DFT results

Q: What does HSE06 on r2SCAN geometries give for an In atom (neighbours O at 2.07, 2.11, 2.12 and 2.29 Å; H at 2.40 Å; nearest metal Zn at 2.90 Å; 1.94 Å from the defect) at an O vacancy holding one H (charge 0; as H on metal; the missing O was bonded to 2 In, 1 Ga and 1 Zn; nearest metals Zn at 1.9 Å, In at 1.9 Å, Zn at 2.7 Å, In at 2.7 Å and In at 3.5 Å) in amorphous 4:1:1 indium-gallium-zinc oxide (remark: not checked against measurements; a learned potential made the glass; it may ionize in a larger cell; this method's Ga and In couplings were 30 to 70% too small in two measured radicals; the isotropic part lacks core polarization; this form is never the stable one in HSE06)?
A: The isotropic ¹¹⁵In hyperfine coupling is 1728 MHz, the principal ¹¹⁵In hyperfine value (smallest in size) is 1669 MHz, the principal ¹¹⁵In hyperfine value (middle in size) is 1671 MHz and the principal ¹¹⁵In hyperfine value (largest in size) is 1844 MHz.

Task: estimate the r²SCAN result for an In atom (neighbours O at 2.08, 2.08, 2.21 and 2.37 Å; nearest metal In at 3.06 Å; 2.01 Å from the defect) with the most spin in its sphere at an O vacancy (charge +1; the missing O was bonded to 4 In; nearest metals In at 2.0 Å, In at 2.3 Å, In at 2.4 Å, In at 2.8 Å and In at 4.0 Å) in non-crystalline In₂O₃ (remark: not checked against measurements; a learned potential made the glass; it may ionize in a larger cell; this method's Ga and In couplings were 30 to 70% too small in two measured radicals; the isotropic part lacks core polarization; this form is never the stable one in HSE06).
Answer: isotropic ¹¹⁵In hyperfine coupling 3306 MHz, principal ¹¹⁵In hyperfine value (smallest in size) 3237 MHz, principal ¹¹⁵In hyperfine value (middle in size) 3242 MHz and principal ¹¹⁵In hyperfine value (largest in size) 3439 MHz

Task: estimate the r²SCAN result for an In atom (neighbours O at 2.12, 2.16, 2.17, 2.20, 2.21 and 2.23 Å; nearest metal Ga at 2.91 Å; 4.23 Å from the defect) at an O vacancy (charge +1; the missing O was bonded to 1 In and 2 Ga; nearest metals Ga at 1.8 Å, Ga at 2.0 Å, In at 2.3 Å, In at 3.3 Å and Ga at 3.5 Å) in amorphous In-Ga oxide (In:Ga = 1:2) (remark: not checked against measurements; a learned potential made the glass; it may ionize in a larger cell; this method's Ga and In couplings were 30 to 70% too small in two measured radicals; the isotropic part lacks core polarization; this form is never the stable one in HSE06).
Answer: isotropic ¹¹⁵In hyperfine coupling 151 MHz, principal ¹¹⁵In hyperfine value (smallest in size) 148 MHz, principal ¹¹⁵In hyperfine value (middle in size) 149 MHz and principal ¹¹⁵In hyperfine value (largest in size) 155 MHz

Task: estimate the r²SCAN result for an In atom (neighbours O at 2.12, 2.13, 2.20, 2.22, 2.24 and 2.40 Å; nearest metal Zn at 3.06 Å; 4.86 Å from the defect) at an O vacancy (charge +1; the missing O was bonded to 2 In and 1 Zn; nearest metals In at 2.0 Å, In at 2.0 Å, Zn at 2.2 Å, Zn at 3.1 Å and Ga at 3.1 Å) in low-density a-InGaZnO₄ model with ρ = 5.24 g·cm⁻³ (remark: not checked against measurements; a learned potential made the glass; this method's Ga and In couplings were 30 to 70% too small in two measured radicals; the isotropic part lacks core polarization; this form is never the stable one in HSE06).
Answer: isotropic ¹¹⁵In hyperfine coupling 110 MHz, principal ¹¹⁵In hyperfine value (smallest in size) 108 MHz, principal ¹¹⁵In hyperfine value (middle in size) 109 MHz and principal ¹¹⁵In hyperfine value (largest in size) 113 MHz

Q: What does r²SCAN give for an In atom (neighbours O at 2.07, 2.11, 2.16, 2.25 and 2.37 Å; nearest metal Zn at 3.15 Å; 6.42 Å from the defect) at an O vacancy holding one H (charge 0; as H on metal; the missing O was bonded to 3 Ga; nearest metals Ga at 1.8 Å, Ga at 2.0 Å, Ga at 2.3 Å, In at 2.9 Å and Zn at 3.1 Å) in amorphous 1:4:1 indium-gallium-zinc oxide (remark: not checked against measurements; a learned potential made the glass; the structure isn't a minimum in HSE06; this method's Ga and In couplings were 30 to 70% too small in two measured radicals; the isotropic part lacks core polarization; this form is never the stable one in HSE06)?
A: The isotropic ¹¹⁵In hyperfine coupling is 51.6 MHz, the principal ¹¹⁵In hyperfine value (smallest in size) is 50.3 MHz, the principal ¹¹⁵In hyperfine value (middle in size) is 50.3 MHz and the principal ¹¹⁵In hyperfine value (largest in size) is 54.3 MHz.

Q: What does HSE06 on r2SCAN geometries give for an In atom (neighbours O at 2.13, 2.16, 2.28, 2.29 and 2.39 Å; nearest metal Ga at 3.21 Å; 1.94 Å from the defect) with the most spin in its sphere at an O vacancy (charge +1; the missing O was bonded to 3 In and 1 Ga; nearest metals In at 1.9 Å, In at 2.0 Å, Ga at 2.4 Å, In at 2.8 Å and Zn at 3.3 Å) in amorphous 2:1:1 indium-gallium-zinc oxide (remark: not checked against measurements; a learned potential made the glass; it may ionize in a larger cell; this method's Ga and In couplings were 30 to 70% too small in two measured radicals; the isotropic part lacks core polarization; this form is never the stable one in HSE06)?
A: The isotropic ¹¹⁵In hyperfine coupling is 4307 MHz, the principal ¹¹⁵In hyperfine value (smallest in size) is 4237 MHz, the principal ¹¹⁵In hyperfine value (middle in size) is 4238 MHz and the principal ¹¹⁵In hyperfine value (largest in size) is 4447 MHz.

Task: estimate the LAK on r2SCAN geometries result for an In atom (neighbours O at 2.07, 2.08, 2.11, 2.27 and 2.35 Å; nearest metal In at 2.94 Å; 2.29 Å from the defect) at an O vacancy (charge +1; the missing O was bonded to 4 In; nearest metals In at 2.0 Å, In at 2.3 Å, In at 2.4 Å, In at 2.8 Å and Zn at 3.7 Å) in amorphous In-Zn oxide (In:Zn = 2:1) (remark: not checked against measurements; a learned potential made the glass; the structure isn't a minimum in HSE06; it may ionize in a larger cell; the isotropic part lacks core polarization; this form is never the stable one in HSE06).
Answer: isotropic ¹¹⁵In hyperfine coupling 8.8 MHz, principal ¹¹⁵In hyperfine value (smallest in size) 1.0 MHz, principal ¹¹⁵In hyperfine value (middle in size) 2.3 MHz and principal ¹¹⁵In hyperfine value (largest in size) 23.2 MHz

Task: estimate the LAK on r2SCAN geometries result for an In atom (neighbours O at 2.06, 2.08, 2.15, 2.18 and 2.40 Å; nearest metal Zn at 3.03 Å; 3.04 Å from the defect) at interstitial H (charge 0; as H on metal; nearest metals Zn at 2.2 Å, In at 2.5 Å, In at 2.6 Å, In at 2.9 Å and Zn at 3.0 Å) in amorphous In-Zn oxide (In:Zn = 1:2) (remark: a learned potential made the glass; the structure isn't a minimum in HSE06; the isotropic part lacks core polarization; this form is never the stable one in HSE06).
Answer: isotropic ¹¹⁵In hyperfine coupling -45.3 MHz, principal ¹¹⁵In hyperfine value (smallest in size) -44.0 MHz, principal ¹¹⁵In hyperfine value (middle in size) -44.9 MHz and principal ¹¹⁵In hyperfine value (largest in size) -47.1 MHz

Q: What does HSE06 on r2SCAN geometries give for an In atom (neighbours O at 2.07, 2.11, 2.18 and 2.21 Å; nearest metal Zn at 3.12 Å; 1.87 Å from the defect) with the most spin in its sphere at an O vacancy (charge +1; the missing O was bonded to 1 In and 3 Zn; nearest metals In at 1.9 Å, Zn at 2.2 Å, Zn at 2.5 Å, Zn at 2.5 Å and In at 3.3 Å) in a-InZnO (In:Zn = 1:3) (remark: not checked against measurements; a learned potential made the glass; it may ionize in a larger cell; this method's Ga and In couplings were 30 to 70% too small in two measured radicals; the isotropic part lacks core polarization; this form is never the stable one in HSE06)?
A: The isotropic ¹¹⁵In hyperfine coupling is 3381 MHz, the principal ¹¹⁵In hyperfine value (smallest in size) is 3310 MHz, the principal ¹¹⁵In hyperfine value (middle in size) is 3314 MHz and the principal ¹¹⁵In hyperfine value (largest in size) is 3520 MHz.

Task: estimate the LAK on r2SCAN geometries result for an In atom (neighbours O at 2.05, 2.10, 2.10, 2.20 and 2.20 Å; nearest metal Zn at 2.98 Å; 5.02 Å from the defect) at an O vacancy (charge +1; the missing O was bonded to 3 In and 1 Ga; nearest metals In at 2.0 Å, In at 2.2 Å, In at 2.3 Å, Ga at 2.9 Å and Zn at 3.2 Å) in amorphous 3:1:2 indium-gallium-zinc oxide (remark: not checked against measurements; a learned potential made the glass; the isotropic part lacks core polarization; this form is never the stable one in HSE06).
Answer: isotropic ¹¹⁵In hyperfine coupling 25.2 MHz, principal ¹¹⁵In hyperfine value (smallest in size) 23.7 MHz, principal ¹¹⁵In hyperfine value (middle in size) 24.1 MHz and principal ¹¹⁵In hyperfine value (largest in size) 27.8 MHz

Q: What does LAK on r2SCAN geometries give for an In atom (neighbours O at 2.09, 2.14, 2.15, 2.24 and 2.27 Å; nearest metal Zn at 2.83 Å; 2.19 Å from the defect) at an O vacancy (charge +1; the missing O was bonded to 1 In, 1 Ga and 2 Zn; nearest metals Zn at 1.8 Å, Ga at 1.9 Å, In at 2.2 Å, Zn at 2.4 Å and In at 3.4 Å) in amorphous In-Ga-Zn oxide (In:Ga:Zn = 1:1:2) (remark: not checked against measurements; a learned potential made the glass; it may ionize in a larger cell; the isotropic part lacks core polarization; this form is never the stable one in HSE06)?
A: The isotropic ¹¹⁵In hyperfine coupling is 131 MHz, the principal ¹¹⁵In hyperfine value (smallest in size) is 111 MHz, the principal ¹¹⁵In hyperfine value (middle in size) is 113 MHz and the principal ¹¹⁵In hyperfine value (largest in size) is 167 MHz.

Task: estimate the HSE06 on r2SCAN geometries result for an In atom (neighbours O at 2.10, 2.11, 2.17, 2.18, 2.23 and 2.64 Å; nearest metal In at 3.24 Å; 3.74 Å from the defect) at an O vacancy holding one H (charge 0; as H on metal; the missing O was bonded to 1 In and 2 Ga; nearest metals Ga at 1.8 Å, Ga at 2.0 Å, In at 2.1 Å, Ga at 3.6 Å and Ga at 3.6 Å) in a-InGaO (In:Ga = 1:5) (remark: not checked against measurements; a learned potential made the glass; it may ionize in a larger cell; this method's Ga and In couplings were 30 to 70% too small in two measured radicals; the isotropic part lacks core polarization; this form is never the stable one in HSE06).
Answer: isotropic ¹¹⁵In hyperfine coupling 105 MHz, principal ¹¹⁵In hyperfine value (smallest in size) 102 MHz, principal ¹¹⁵In hyperfine value (middle in size) 103 MHz and principal ¹¹⁵In hyperfine value (largest in size) 109 MHz

Task: estimate the HSE06 on r2SCAN geometries result for an In atom (neighbours O at 2.06, 2.15, 2.17, 2.19 and 2.29 Å; nearest metal Zn at 3.02 Å; 5.62 Å from the defect) at an O vacancy (charge +1; the missing O was bonded to 1 In and 3 Zn; nearest metals Zn at 1.7 Å, Zn at 2.3 Å, Zn at 2.4 Å, In at 2.6 Å and Zn at 3.3 Å) in a-InZnO (In:Zn = 1:5) (remark: not checked against measurements; a learned potential made the glass; this method's Ga and In couplings were 30 to 70% too small in two measured radicals; the isotropic part lacks core polarization; this form is never the stable one in HSE06).
Answer: isotropic ¹¹⁵In hyperfine coupling 90.0 MHz, principal ¹¹⁵In hyperfine value (smallest in size) 87.0 MHz, principal ¹¹⁵In hyperfine value (middle in size) 87.0 MHz and principal ¹¹⁵In hyperfine value (largest in size) 96.0 MHz

Task: estimate the HSE06 on r2SCAN geometries result for an In atom (neighbours O at 2.08, 2.09, 2.13, 2.33 and 2.49 Å; nearest metal In at 3.18 Å; 2.14 Å from the defect) with the most spin in its sphere at an O vacancy (charge +1; the missing O was bonded to 3 In; nearest metals In at 2.1 Å, In at 2.4 Å, In at 3.2 Å, In at 3.3 Å and Ga at 3.5 Å) in amorphous 3:2:1 indium-gallium-zinc oxide (remark: not checked against measurements; a learned potential made the glass; it may ionize in a larger cell; this method's Ga and In couplings were 30 to 70% too small in two measured radicals; the isotropic part lacks core polarization; this form is never the stable one in HSE06).
Answer: isotropic ¹¹⁵In hyperfine coupling 2444 MHz, principal ¹¹⁵In hyperfine value (smallest in size) 2398 MHz, principal ¹¹⁵In hyperfine value (middle in size) 2400 MHz and principal ¹¹⁵In hyperfine value (largest in size) 2535 MHz

Task: estimate the LAK on r2SCAN geometries result for an In atom (neighbours O at 2.03, 2.07, 2.07 and 2.13 Å; nearest metal Zn at 3.28 Å; 2.29 Å from the defect) at an O vacancy (charge +1; the missing O was bonded to 3 In; nearest metals In at 1.7 Å, In at 2.2 Å, In at 2.3 Å, Ga at 3.1 Å and Zn at 3.4 Å) in amorphous In-Ga-Zn oxide (In:Ga:Zn = 2:3:1) (remark: not checked against measurements; a learned potential made the glass; the isotropic part lacks core polarization; this form is never the stable one in HSE06).
Answer: isotropic ¹¹⁵In hyperfine coupling 264 MHz, principal ¹¹⁵In hyperfine value (smallest in size) 250 MHz, principal ¹¹⁵In hyperfine value (middle in size) 252 MHz and principal ¹¹⁵In hyperfine value (largest in size) 289 MHz

Task: estimate the HSE06 on r2SCAN geometries result for an In atom (neighbours O at 2.15, 2.15, 2.16, 2.19, 2.25 and 2.27 Å; nearest metal Ga at 3.24 Å; 3.62 Å from the defect) at an O vacancy holding one H (charge 0; as H on metal; the missing O was bonded to 3 In and 1 Ga; nearest metals In at 1.6 Å, Ga at 2.2 Å, In at 2.3 Å, In at 3.3 Å and Ga at 3.6 Å) in amorphous In-Ga oxide (In:Ga = 1:1) (remark: not checked against measurements; a learned potential made the glass; this method's Ga and In couplings were 30 to 70% too small in two measured radicals; the isotropic part lacks core polarization; this form is never the stable one in HSE06).
Answer: isotropic ¹¹⁵In hyperfine coupling 29.8 MHz, principal ¹¹⁵In hyperfine value (smallest in size) 27.8 MHz, principal ¹¹⁵In hyperfine value (middle in size) 28.0 MHz and principal ¹¹⁵In hyperfine value (largest in size) 33.8 MHz